Q: What does r²SCAN give for InAl<sub>3</sub>BN<sub>5</sub> (R3m)?
A: The density is 4.368 g/cm³, the mean distance to the nearest neighbour is 1.811 Å, the lattice constant a is 3.089 Å, the lattice constant c is 38.17 Å and the mean distance from the N site to its first shell of neighbours is 1.905 Å.

Q: What does HSE06 give for Y4InAl (P-6m2) (on the lattice of Sc4InAl)?
A: The density of states within about 0.2 eV of the Fermi level is 0.958 states/eV per atom.

Q: What does r²SCAN give for AgFeI<sub>4</sub> (I-4) (remark: not the ground state; without LO-TO splitting)?
A: The highest zone-center phonon frequency is 230 cm-1.

Q: What does HSE06 give for LaGeAl<sub>3</sub> (I4mm)?
A: The lowest optical phonon at the zone centre (negative if imaginary) is 105.3 cm⁻¹.

Task: estimate the PBEsol result for MoRuIrO6 (P3m1) (+0.5% biaxial strain in the (0001) plane) (remark: without LO-TO splitting).
Answer: highest zone-center phonon frequency 600 cm-1

Q: What does PET-OMAD-S (machine-learned potential) give for Cd<sub>2</sub>Mg<sub>4</sub>S<sub>5</sub>Se (R3m)?
A: The formation energy is -1.13 eV/atom.

Q: What does MS0 give for ordered In<sub>0.5</sub>Ga<sub>0.5</sub>BN<sub>2</sub> (R3m)?
A: The hole mass (harmonic mean over directions) is 0.557 m_e.

Task: estimate the PBEsol+U result for ZrNH (F-43m).
Answer: lowest optical phonon at the zone centre (negative if imaginary) 351.7 cm⁻¹

Q: What does r²SCAN50 give for ordered Zn<sub>0.25</sub>Cd<sub>0.75</sub>S<sub>0.5</sub>Te<sub>0.5</sub> (Cm)?
A: The calculated smallest direct gap is 3.740 eV.

Task: estimate the SevenNet-l3i5+D3(BJ) (machine-learned potential) result for BaSnZr<sub>2</sub>O<sub>6</sub> (Imm2).
Answer: formation energy -2.88 eV/atom

Task: estimate the PET-OMat-S (machine-learned potential) result for Ti<sub>2</sub>Co<sub>2</sub>Ag (Immm).
Answer: volume 14.4 Å³/atom

Task: estimate the LDA+SOC result for Be<sub>5</sub>Zr (P6/mmm).
Answer: density of states within about 0.2 eV of the Fermi level 0.291 states/eV per atom

Task: estimate the PET-OMAD-S (machine-learned potential) result for LaCu4Ga (Cmmm).
Answer: bulk modulus 96 GPa

Task: estimate the r²SCANh result for ordered InAs<sub>0.5</sub>P<sub>0.5</sub> (Cm).
Answer: calculated band gap 1.07 eV

Q: What does N12 give for Lu<sub>2</sub>Si<sub>2</sub>Se<sub>7</sub> (C2/m) (remark: doubtful: it includes the strain energy of another functional's geometry)?
A: The formation energy is -0.77 eV/atom.

Q: What does LAK give for Ti<sub>3</sub>TaNb<sub>2</sub>W<sub>3</sub>Al<sub>3</sub> (Imm2) (remark: doubtful: it includes the strain energy of another functional's geometry)?
A: The energy of mixing from TiNbWAl and TiTaWAl in the F-43m structure is -0.223 meV/atom.